FrZnCmSe3 [Cmcm] by r2SCAN+rVV10 -> electron density of states mass 0.42 m_e, effective density of conduction states at 300 K 6.8e+18 per cm³, distance to the next conduction band of its spin 0.08 eV, hole mass 0.94 m_e, hole density of states mass 1.8 m_e, effective density of valence states at 300 K 6.3e+19 per cm³
LiLuW2O8 [P2/c] by r2SCAN -> electron density of states mass 5.1 m_e, effective density of conduction states at 300 K 2.9e+20 per cm³, distance to the next conduction band 0.00 eV, hole mass 3.5 m_e, hole density of states mass 5.4 m_e, effective density of valence states at 300 K 3.2e+20 per cm³
Fe4GeO8 [C2/m] by r2SCAN+U -> electron density of states mass 13 m_e, effective density of conduction states at 300 K 1.2e+21 per cm³, distance to the next conduction band of its spin 0.00 eV, hole mass 5.6 m_e, hole density of states mass 9.5 m_e, effective density of valence states at 300 K 7.3e+20 per cm³
MgMn(CO3)2 [R-3] by r2SCAN+U -> electron density of states mass 2.4 m_e, effective density of conduction states at 300 K 9.4e+19 per cm³, distance to the next conduction band of its spin 0.22 eV, hole mass 8.5 m_e, hole density of states mass 14 m_e, effective density of valence states at 300 K 1.2e+21 per cm³
K2BiAuCl6 [P1] by r2SCAN+rVV10 -> electron density of states mass 2.3 m_e, effective density of conduction states at 300 K 9e+19 per cm³, distance to the next conduction band 0.49 eV, hole mass 2.4 m_e, hole density of states mass 5.4 m_e, effective density of valence states at 300 K 3.1e+20 per cm³
CuMoF6 [I4/mmm] by r2SCAN+U -> electron density of states mass 1.1 m_e, effective density of conduction states at 300 K 3e+19 per cm³, distance to the next conduction band of its spin 2.39 eV, distance to the conduction bottom of the other spin 1.37 eV, hole mass 5.8 m_e, hole density of states mass 11 m_e
CsMnBr2Cl [P4/mmm] by r2SCAN+U+rVV10 -> electron density of states mass 0.32 m_e, effective density of conduction states at 300 K 4.5e+18 per cm³, distance to the next conduction band of its spin 0.57 eV, hole mass 1.3 m_e, hole density of states mass 6.4 m_e, effective density of valence states at 300 K 4.1e+20 per cm³
Ag5BiS4 [Immm] by r2SCAN -> electron density of states mass 1.1 m_e, effective density of conduction states at 300 K 3.1e+19 per cm³, distance to the next conduction band 0.68 eV, hole mass 0.35 m_e, hole density of states mass 1.6 m_e, effective density of valence states at 300 K 5.2e+19 per cm³
Rb2HgBr3Cl [Immm] by r2SCAN+rVV10 -> electron density of states mass 0.54 m_e, effective density of conduction states at 300 K 1e+19 per cm³, distance to the next conduction band 3.14 eV, hole mass 0.58 m_e, hole density of states mass 1.6 m_e, effective density of valence states at 300 K 4.9e+19 per cm³
C18H30Ni2O24Zn [C2] by r2SCAN+U+rVV10 -> electron density of states mass 15 m_e, effective density of conduction states at 300 K 1.5e+21 per cm³, distance to the next conduction band of its spin 0.00 eV, distance to the conduction bottom of the other spin 0.00 eV, hole mass 36 m_e, hole density of states mass 11 m_e
Cs3Na3MnCl8 [R-3m] by r2SCAN+U+rVV10 -> electron density of states mass 0.30 m_e, effective density of conduction states at 300 K 4.2e+18 per cm³, distance to the next conduction band of its spin 0.43 eV, distance to the conduction bottom of the other spin 0.21 eV, hole mass 13 m_e, hole density of states mass 13 m_e
ZnFeSn2O6 [P1] by r2SCAN+U -> electron density of states mass 0.25 m_e, effective density of conduction states at 300 K 3.2e+18 per cm³, distance to the next conduction band of its spin 2.14 eV, hole density of states mass 29 m_e, effective density of valence states at 300 K 3.9e+21 per cm³, distance to the next valence band of its spin 1.21 eV
YCoB5O10 [P21/c] by r2SCAN+U -> electron density of states mass 27 m_e, effective density of conduction states at 300 K 3.5e+21 per cm³, distance to the next conduction band of its spin 0.00 eV, distance to the conduction bottom of the other spin 2.01 eV, hole density of states mass 20 m_e, effective density of valence states at 300 K 2.3e+21 per cm³
K2ZrI2Br4 [C2/m] by r2SCAN+rVV10 -> electron density of states mass 6.2 m_e, effective density of conduction states at 300 K 3.9e+20 per cm³, distance to the next conduction band 0.00 eV, hole mass 1.9 m_e, hole density of states mass 5.1 m_e, effective density of valence states at 300 K 2.9e+20 per cm³
Li2PtI6 [R-3] by r2SCAN+rVV10 -> electron density of states mass 4.4 m_e, effective density of conduction states at 300 K 2.3e+20 per cm³, distance to the next conduction band 0.09 eV, hole mass 1.4 m_e, hole density of states mass 2.0 m_e, effective density of valence states at 300 K 7e+19 per cm³
CsH3P2O7·H2O [P-1] by r2SCAN -> electron density of states mass 0.51 m_e, effective density of conduction states at 300 K 9e+18 per cm³, distance to the next conduction band 1.97 eV, hole mass 19 m_e, hole density of states mass 16 m_e, effective density of valence states at 300 K 1.7e+21 per cm³